OH/4H-SiC(0001) (one OH on every first-layer Si), (cyclopentadienyl)tris(dimethylamido)hafnium adsorbed, in-plane cell area 0.98 nm², pressure of the gas 10 Pa by transition-state theory on HSE06-D3(BJ)//r²SCAN+rVV10 (remark: not checked against measurements; on the hexagonally stacked one of this polytype's two terraces) → log10 of the equilibrium fractional coverage by the intact molecule, ignoring reactions (250 °C) -8.5
β-Si3N4(0001) with 6.0 OH and 6.0 NH per nm², carrying the product of Mo(cht)(CO)3 → Mo(cht)(CO)2* + CO, reaction Mo(cht)(CO)2* + H2 → Mo(cht)(CO)2(H2) (which leaves the surface), in-plane cell area 1.50 nm², pressure of the gas 10 Pa by transition-state theory on rev-vdW-DF2//r²SCAN+rVV10 (remark: not checked against measurements; the precursor's own reaction is doubtful; the slab has a lower form) → Arrhenius activation energy of the reaction from the adsorbed state (250 °C) 0.67 eV, log10 of the rate constant of the reaction from the adsorbed state in s⁻¹ (250 °C) 5.1, log10 of the reverse rate constant in s⁻¹ (250 °C) 8.3, log10 of the reaction probability per collision (250 °C) -7.8
bare (110) face of tungsten, reaction [C5H7O2]* + MoCp2H2 → H* + [C5H7O2]MoH(C5H5)2* (MoCp2H2 = bis(cyclopentadienyl)dihydridomolybdenum) at a full inhibitor layer of acetylacetone (enol) (bound by Hacac → C5H7O2* + ½ H2; 2.7 per nm²), in-plane cell area 1.48 nm², pressure of the gas 10 Pa by transition-state theory on r²SCAN+rVV10 (remark: not checked against measurements; from a constrained structure, not a true saddle; with estimated vibrations) → log10 of the rate constant of the reaction from the adsorbed state in s⁻¹ (250 °C) -41.1
W native oxide, modeled as a-WO₃ with 4.1 OH/nm², reaction O-H* + MoO2Cl2 → O-MoO2Cl* + HCl at a full inhibitor layer of trimethoxy(propyl)silane (bound by Si(nPr)(OMe)3 + H* → SiC5H13O2* + CH4O; 2.0 per nm²), less one molecule per cell,, 1.46 nm² of surface per supercell by optB88-vdW//r²SCAN+rVV10 (remark: not checked against measurements; one patch of a glass that a learned potential made) → reaction energy (from the separated reactants to the adsorbed products) -0.61 eV
a-HfO₂ slab with 6.7 surface OH per nm², reaction O-H* + HfCl4 → O-HfCl3* + HCl at a full inhibitor layer of 1,2,4-triazole (bound by triazole + OH* → C2H2N3* + H2O; 4.2 per nm²), 1.19 nm² of surface per supercell by r²SCAN+rVV10 (remark: not checked against measurements; one patch of a glass that a learned potential made) → reaction energy (from the separated reactants to the separated products) 1.04 eV
bare Ru(0001), reaction MoOCl4 → MoCl4* + O*, 1.01 nm² cell, gas at 10 Pa by transition-state theory on r²SCAN+rVV10 (remark: this method missed its lab check on sticking probabilities; a higher saddle may lie on the way; a lower path may exist; a lower, reacted state exists; with estimated vibrations) → log10 of the net rate per site in s⁻¹, ignoring competing reactions (150 °C) 4.2, log10 of the net rate per site in s⁻¹, ignoring competing reactions (250 °C) 4.2, log10 of the net rate per site in s⁻¹, ignoring competing reactions (350 °C) 4.1, log10 of the net rate per site in s⁻¹, ignoring competing reactions (450 °C) 4.1
Si(100)-2×1:H, with a single H on every dimer atom, reaction Si-H* + Ru(tmm)(CO)3 → Si-Ru(CO)3(tmm·H)* (Ru(tmm)(CO)3 = tricarbonyl(trimethylenemethane)ruthenium), 1.18 nm² of surface per supercell by ωB97M-V//r²SCAN+rVV10 (remark: not checked against measurements) → reaction energy (from the separated reactants to the adsorbed products, with the surface annealed) -1.71 eV
bare (0001) face of cobalt, reaction [C3H9O3Si]* + HfCl4 → Cl* + [C3H9O3Si]HfCl3* at a full inhibitor layer of trimethoxy(propyl)silane (bound by Si(nPr)(OMe)3 → SiC6H15O3* + ½ H2; 1.4 per nm²), less one molecule per cell,, 1.47 nm² of surface per supercell by optB88-vdW//r²SCAN+rVV10 (remark: not checked against measurements) → reaction energy (from the separated reactants to the adsorbed products) -2.58 eV
bare (110) face of molybdenum, reaction Mo(CO)6 → Mo(CO)6* (between the inhibitors) at a full inhibitor layer of trimethylamine (bound by NMe3 → C3H8N* + ½ H2; 3.3 per nm²), in-plane cell area 1.54 nm², pressure of the gas 10 Pa by transition-state theory on optB88-vdW//r²SCAN+rVV10 (remark: not checked against measurements; from a constrained structure, not a true saddle; the top may be a constrained point on the way into the layer; the top may be too high; with estimated vibrations) → log10 of the net rate per site in s⁻¹, ignoring competing reactions (150 °C) -0.4, log10 of the net rate per site in s⁻¹, ignoring competing reactions (250 °C) -1.0, log10 of the net rate per site in s⁻¹, ignoring competing reactions (350 °C) -1.3
amorphous Si₂N₂O surface terminated with 1.7 NH₂, 3.4 OH and 3.4 NH groups per nm², reaction O-H* + Ru(EtCp)2 → O-Ru(EtCp)* + EtCpH (Ru(EtCp)2 = bis(ethylcyclopentadienyl)ruthenium) at a full inhibitor layer of (dimethylamino)trimethylsilane (bound by SiMe3(NMe2) + H* → SiC3H9* + C2H7N; 2.5 per nm²), in-plane cell area 1.18 nm², pressure of the gas 10 Pa by transition-state theory on rev-vdW-DF2//r²SCAN+rVV10 (remark: not checked against measurements; from a constrained structure, not a true saddle; its edge-sharing tetrahedra may be unusually reactive; one patch of a glass that a learned potential made; the final products' energy is unknown; the slab has a lower form; with estimated vibrations) → log10 of the net rate per site in s⁻¹, ignoring competing reactions (150 °C) -54.5, log10 of the net rate per site in s⁻¹, ignoring competing reactions (250 °C) -44.4, log10 of the net rate per site in s⁻¹, ignoring competing reactions (350 °C) -37.5
amorphous Al2O3 with 7.2 OH per nm², reaction O-[C3H9Si]* + MoO2(acac)2 → O-MoO(acac)2(O[C3H9Si])* (MoO2(acac)2 = bis(acetylacetonato)dioxomolybdenum) at a full inhibitor layer of (dimethylamino)trimethylsilane (bound by SiMe3(NMe2) + H* → SiC3H9* + C2H7N; 2.7 per nm²), less one molecule per cell,, 1.11 nm² cell, gas at 10 Pa by transition-state theory on optB88-vdW//r²SCAN+rVV10 (remark: not checked against measurements; an unconfirmed saddle; crowded by its periodic images; one patch of a glass that a learned potential made; the slab has a lower form; with estimated vibrations) → log10 of the rate constant of the reaction from the adsorbed state in s⁻¹ (250 °C) -11.5
bare Ru(0001) versus β-Si3N4(0001) with 6.0 Si-H and 6.0 NH per nm², initial uptake of bis(ethylcyclopentadienyl)ruthenium with no inhibitor, precursor partial pressure 10 Pa by transition-state theory on r²SCAN+rVV10 (no better than guessing on published processes) (remark: this method missed its lab check on sticking probabilities; first steps on ideal surfaces, not a film's selectivity; this approach missed its lab check on selectivity; uptake on Ru(0001) may be too high) → log10 of the uptake rate on Ru(0001) over that on H-terminated Si3N4 (150 °C) 28.5, log10 of the uptake rate on Ru(0001) over that on H-terminated Si3N4 (250 °C) 24.0, log10 of the uptake rate on Ru(0001) over that on H-terminated Si3N4 (350 °C) 20.9
bare (110) face of copper, reaction MoCl5 → MoCl4* + Cl* at a full inhibitor layer of butanethiol (bound by BuSH → C4H9S* + ½ H2; 5.6 per nm²), less one molecule per cell,, 1.08 nm² of surface per supercell by r²SCAN+rVV10 (remark: the inhibitors move aside, over an unknown barrier) → Bader charge of the reacting Mo atom at the transition state 1.59 e, Bader charge of the reacting Cl atom at the transition state -0.64 e
wurtzite CoO(0001) with 5.7 bridging OH per nm² (a model of cobalt's native oxide), reaction Ru(EtCp)2 → C14H17Ru* + H* (by C-H scission, and then H2O leaves to the gas; Ru(EtCp)2 = bis(ethylcyclopentadienyl)ruthenium) at a full inhibitor layer of 3-hexyne (bound by hexyne + H* → C6H11*; 2.8 per nm²), less one molecule per cell,, 1.40 nm² cell by HSE06-D3(BJ)//r²SCAN+rVV10 (remark: not checked against measurements) → transition-state energy (relative to the separated reactants) 0.56 eV, activation barrier (from the adsorbed state) 1.48 eV, shift of the transition-state energy by the inhibitor (inhibited less uninhibited surface, each at its best site) 0.41 eV, reaction energy (from the separated reactants to the adsorbed products) 0.32 eV, reaction energy (from the separated reactants to the separated products) 1.25 eV
methylated amorphous SiO2 (a model of SiOCH), with 2.8 Si-CH3 and 1.4 OH per nm², reaction O-H* + NiCp2 → O-Ni(C5H5)* + CpH (NiCp2 = bis(cyclopentadienyl)nickel), 1.45 nm² cell, gas at 10 Pa by transition-state theory on ωB97M-V//r²SCAN+rVV10 (remark: r2SCAN+rVV10 missed its lab check on sticking probabilities; one patch of a glass that a learned potential made; the slab may have a lower form) → log10 of the net rate per site in s⁻¹, ignoring competing reactions (150 °C) -3.8, log10 of the net rate per site in s⁻¹, ignoring competing reactions (250 °C) -3.2, log10 of the net rate per site in s⁻¹, ignoring competing reactions (350 °C) -2.7, log10 of the net rate per site in s⁻¹, ignoring competing reactions (450 °C) -2.4
hydroxylated (0001) face of hexagonal wurtzite ZnO with OH in bridging positions at 5.6 groups per nm², reaction C6H6N* + H* → aniline at a full inhibitor layer of aniline (bound by aniline + OH* → C6H6N* + H2O; 4.9 per nm²), 1.44 nm² of surface per supercell by r²SCAN+rVV10 (remark: this method missed its lab check on layers' densities and losses; the polar slab has an unscreened field) → largest barrier from a minimum on the path itself 1.97 eV, desorption energy of the gaseous product 0.91 eV